DFT (PBEsol) run on LaMn2SiN (Cmcm, No. 63) (remark: not the ground state) finished: electronic density of states near the Fermi level (within about 0.4 eV) = 0.740 states/eV per atom, spin polarisation of the electronic states near the Fermi level = -14.48 %, maximum atom-resolved spin moment = 1.161 μB
hybrid DFT (HSE06) run on Ru2PtAl3 (Cmmm, No. 65) finished: theoretical energy gap = 0.00 eV
hybrid DFT (HSE06) run on Fr3FeF6 (Fm-3m, No. 225) finished: theoretical energy gap = 5.11 eV
SevenNet-l3i5 (machine-learned potential) run on Sc2CuAl (P4/mmm, No. 123) finished: isotropic shear modulus μ (Hill approximation) = 29.15 GPa, Young's modulus (Voigt–Reuss–Hill average) = 78.67 GPa, C11 = 122.9 GPa, C12 = 68.90 GPa, C13 = 77.62 GPa, C33 = 94.55 GPa
DFT (r2SCAN) run on Nb2W3Mo6 (C2/m), (100) surface, 14.2 Å film finished: electronic density of states near the Fermi level (within about 0.2 eV) = 0.595 states/eV per atom
HSE03 run on TaTe3 (P21/m, No. 11), sheet, 1-layer-thick film finished: theoretical energy gap = 0.00 eV
r2SCAN+SOC run on Ti4AuAsN2 (P-6m2, No. 187), Sn dopant on an As site, 1 in every 4 substituted finished: electronic density of states near the Fermi level (within about 0.4 eV) = 0.537 states/eV per atom
r2SCAN-L run on NaHgSe (C2/m), (010) surface, 13.4 Å film (remark: doubtful: it includes the strain energy of another functional's geometry) finished: surface energy γ = 0.24 J/m2
DFT (PBEsol) run on HfNb5C4 (C2/m, No. 12), (100) surface, 6.6 Å thick film finished: electron work function = 4.10 eV
DFT (r2SCAN) run on TiFeP (Pnma), (001) surface, 6.7 Å film (remark: doubtful) finished: net magnetic moment μ = 0.67 μB per atom
SevenNet-l3i5 (machine-learned potential) run on BaMnRuP2 (I-4m2) (remark: without LO-TO splitting) finished: highest-frequency Γ mode without LO–TO splitting = 391 cm-1
DFT (r2SCAN) run on ScPdNi4 (F-43m, No. 216), Zr dopant on a Sc site, 1 in every 4 substituted finished: energy of substitution = -0.34 eV
OFR2 run on Cu3AsS4 (P-43m, No. 215), Fe dopant on a Cu site, 1 in every 12 substituted finished: electronic density of states near the Fermi level (within about 0.4 eV) = 0.360 states/eV per atom, spin polarisation of the electronic states near the Fermi level = 4.14 %, net magnetic moment of the simulation cell (spin only) = 3.74 μB, maximum atom-resolved spin moment = 3.058 μB
hybrid DFT (HSE06) run on ordered LaP0.8As0.2, (001) film, ~11 Å thick ({110} of the parent cubic lattice), outermost La replaced by Sc finished: electron work function = 4.53 eV
r2SCAN+SOC run on Zr3Sb4 (I4/mmm) finished: electronic density of states near the Fermi level (within about 0.4 eV) = 0.467 states/eV per atom
MACE-MPA-0 (machine-learned potential) run on Ir4As4Te3Se (R3, No. 146) finished: transverse sound velocity vt of the polycrystalline aggregate = 2.742 km s⁻¹, elastic Debye temperature θD = 334.9 K
DFT-LDA run on Ca6S5 (C2/m), (010) surface, 17.9 Å film finished: electron affinity = 2.85 eV
DFT (r2SCAN) run on LaScNiS3 (P21/m, No. 11) finished: a = 7.808 angstrom, lattice parameter b = 3.775 angstrom, lattice parameter c = 8.309 angstrom
DFT-LDA run on ZrCd3 (Pm-3m, No. 221), (111) surface, 12.5 Å thick film finished: electron work function = 3.97 eV
hybrid DFT (HSE06) run on Ag2CrO2 (P-3m1, No. 164), neutral vacancy on the O sublattice, 35-atom host supercell, chemical potentials taken from the elemental phases (remark: doubtful: it includes the strain energy of another functional's geometry) finished: defect formation enthalpy ΔHf = 3.02 eV
HSEsol+SOC run on mercury sulfide (HgS) (P42/mnm, No. 136), (101) surface, 14.4 Å thick film (remark: doubtful: it includes the strain energy of another functional's geometry) finished: surface energy γ = 0.21 J/m2
r2SCAN+SOC run on silver arsenate (Ag3AsO4) (P-43n, No. 218), W dopant on an As site, 1 in every 4 substituted finished: energy of substitution = -2.57 eV
r2SCAN+SOC run on Sr2MgIn7 (P-4m2, No. 115), Sn dopant on an In site (site 2 of 5), 1 in every 28 substituted finished: electronic density of states near the Fermi level (within about 0.4 eV) = 0.273 states/eV per atom
hybrid DFT (HSE06) run on PdNiF6 (R-3, No. 148), (10-10) surface, 5.7 Å thick film finished: net magnetic moment μ = 0.13 μB per atom
HISS run on ordered Cd0.6Zn0.4S (C2, No. 5), (100) surface, 8.9 Å thick film finished: E_vac − E_VBM = 7.07 eV
vdW-DF2 run on MgZn6O7 (R3, No. 146), neutral interstitial H atom, 28-atom host supercell, chemical potentials taken from the elemental phases (remark: doubtful: it includes the strain energy of another functional's geometry) finished: defect formation enthalpy ΔHf = 2.16 eV
GW (G0W0 from r2SCAN) run on ordered Mg0.5Zn0.5S (P-4m2, No. 115), neutral vacancy on the S sublattice, +1.5% biaxial strain in the (001) plane, 32-atom supercell finished: theoretical largest eigenvalue gap in the neighborhood of the Fermi level = 3.478 eV, theoretical energy of the lowest unoccupied state relative to the highest occupied state = 3.478 eV
rev-vdW-DF2 run on Nb3Se2 (Fmmm, No. 69) (remark: doubtful: the average over energy may be far from the value at the Fermi level itself, and can even change the other way) finished: electronic density of states near the Fermi level (within about 0.4 eV) = 0.533 states/eV per atom
r2SCAN+SOC run on Ba4PdSeI2 (P2/m, No. 10), neutral Se-on-Pd antisite defect, 32-atom host supercell, chemical potentials taken from the elemental phases (remark: doubtful: it includes the strain energy of another functional's geometry) finished: defect formation enthalpy ΔHf = -3.47 eV
DFT (r2SCAN) run on arsenopyrite-type FeAsSe, (010) surface, 11.6 Å thick film finished: E_vac − E_VBM = 4.76 eV
DFT (PBEsol) run on TiVO3 (P21/m, No. 11), (010) surface, 10.1 Å thick film (remark: doubtful: the cell isn't fully relaxed) finished: electron work function = 3.45 eV
DFT (PBEsol) run on CsCo2P2 (I4/mmm, No. 139), (100) surface, 5.5 Å thick film finished: surface energy γ = 1.20 J/m2